Q: What does r2SCAN give for an aluminum dopant on a silicon site (Al_Si) (4-fold site) in rhombohedral RuPdSi4 (space group R-3m, No. 166) (25% Al-doped)?
A: The density of states N(E) averaged over approximately E_F ± 0.4 eV is 0.458 states/eV per atom.

Q: What does PBEsol give for orthorhombic Sc5Rh6Ga (space group Immm, No. 71)?
A: The density of states N(E) averaged over approximately E_F ± 0.4 eV is 0.336 states/eV per atom.

Task: estimate the LDA result for a neutral N vacancy (site 2 of 3) in Ga6N3P2As (space group Pm) (24-atom cell).
Answer: density of states N(E) averaged over approximately E_F ± 0.4 eV 0.127 states/eV per atom

Task: estimate the PBEsol result for a ruthenium dopant on an iridium site (Ru_Ir) (13-fold site) in tetragonal HfIr5Al4 (space group P4/mmm, No. 123) (substituted fraction x = 1/20).
Answer: density of states N(E) averaged over approximately E_F ± 0.4 eV 0.232 states/eV per atom

Task: estimate the r2SCAN result for neutral antisite silicon on the germanium sublattice (Si_Ge) (site 5 of 5) in monoclinic Sn4SiGe5 (space group Cm, No. 8) (cell size N_atoms = 30).
Answer: density of states N(E) averaged over approximately E_F ± 0.4 eV 0.062 states/eV per atom

Task: estimate the r2SCAN result for a silicon dopant on a nitrogen site (Si_N) in monoclinic InAl2NAs2 (space group Cm, No. 8) (substituted fraction x = 1/6).
Answer: density of states N(E) averaged over approximately E_F ± 0.4 eV 0.140 states/eV per atom

Q: What does r2SCAN give for neutral antisite indium on the nickel sublattice (In_Ni) in trigonal La2Pt3NiIn2 (space group P3m1, No. 156) (cell size N_atoms = 32)?
A: The density of states N(E) averaged over approximately E_F ± 0.4 eV is 0.516 states/eV per atom.

Q: What does PBEsol give for Sr2PdAg3Zn4 (space group P-4m2)?
A: The density of states N(E) averaged over approximately E_F ± 0.4 eV is 0.474 states/eV per atom.

Q: What does r2SCAN give for rhombohedral Hf3N (space group R-3c, No. 167)?
A: The density of states N(E) averaged over approximately E_F ± 0.4 eV is 0.597 states/eV per atom.

Q: What does HSE06 give for trigonal Pd2In3 (space group P-3m1, No. 164)?
A: The density of states N(E) averaged over approximately E_F ± 0.4 eV is 0.225 states/eV per atom.

Q: What does rev-vdW-DF2 give for triclinic SnSiS2Se2 (space group P-1, No. 2)?
A: The density of states N(E) averaged over approximately E_F ± 0.4 eV is 0.147 states/eV per atom.

Q: What does PBEsol give for a niobium dopant on a neptunium site (Nb_Np) in monoclinic NpSi2 (neptunium disilicide) (space group C2/c, No. 15) (substituted fraction x = 1/8)?
A: The density of states N(E) averaged over approximately E_F ± 0.4 eV is 1.614 states/eV per atom, the electron spin polarization in an energy window around E_F is 8.98 %, the cell spin magnetic moment is 3.891 Bohr magnetons and the maximum site-projected spin moment is 3.296 Bohr magnetons.

Task: estimate the r2SCAN+D4 result for a neutral Al-on-Ga antisite in CuGa4AlO8 (space group F-43m) (28-atom cell).
Answer: density of states N(E) averaged over approximately E_F ± 0.4 eV 0.468 states/eV per atom

Task: estimate the LDA result for cubic TiAgCuGa (space group F-43m, No. 216).
Answer: density of states N(E) averaged over approximately E_F ± 0.4 eV 0.603 states/eV per atom

Q: What does BEEF-vdW give for monoclinic Mg3HfNi8 (space group Cm, No. 8)?
A: The density of states N(E) averaged over approximately E_F ± 0.4 eV is 0.871 states/eV per atom.

Q: What does HSE06 give for a mercury dopant on an aluminum site (Hg_Al) (site 3 of 4) in trigonal GaAl2N2As (space group P3m1, No. 156) (substituted fraction x = 1/16)?
A: The density of states N(E) averaged over approximately E_F ± 0.4 eV is 0.053 states/eV per atom.

Q: What does PBEsol give for monoclinic Pd2InO4 (space group C2/c, No. 15)?
A: The density of states N(E) averaged over approximately E_F ± 0.4 eV is 0.357 states/eV per atom.

Q: What does HSE06 give for a germanium dopant on a silicon site (Ge_Si) (next to 2 Si) in orthorhombic Y3Si4 (space group Cmcm, No. 63) (substituted fraction x = 1/16)?
A: The density of states N(E) averaged over approximately E_F ± 0.4 eV is 0.285 states/eV per atom.

Q: What does HSE06 give for Au (gold)?
A: The density of states N(E) averaged over approximately E_F ± 0.4 eV is 0.244 states/eV per atom.

Task: estimate the BEEF-vdW result for a palladium dopant on a platinum site (Pd_Pt) (9-fold site) in monoclinic BaPt3As (space group C2/c, No. 15) (substituted fraction x = 1/18).
Answer: density of states N(E) averaged over approximately E_F ± 0.4 eV 0.469 states/eV per atom

Q: What does OFR2 give for orthorhombic Sc3Cu4Ge4 (space group Immm, No. 71)?
A: The density of states N(E) averaged over approximately E_F ± 0.4 eV is 0.256 states/eV per atom.

Q: What does HSE06 give for the neutral silicon self-interstitial (Si_i) in tetragonal Sr2Zn3Ga4Si (space group P-4m2, No. 115) (cell size N_atoms = 30)?
A: The density of states N(E) averaged over approximately E_F ± 0.4 eV is 0.242 states/eV per atom.

Task: estimate the SCAN+rVV10 result for a tin dopant on a silicon site (Sn_Si) (site 4 of 4) in orthorhombic Ti3Mo2Si3 (space group Amm2, No. 38) (16.7% Sn-doped).
Answer: density of states N(E) averaged over approximately E_F ± 0.4 eV 0.661 states/eV per atom

Q: What does HSE06 give for a neutral germanium vacancy defect (Vac_Ge) (next to 4 Si) in trigonal Ge3Si7C2 (space group P3m1, No. 156) (cell size N_atoms = 48)?
A: The density of states N(E) averaged over approximately E_F ± 0.4 eV is 0.123 states/eV per atom.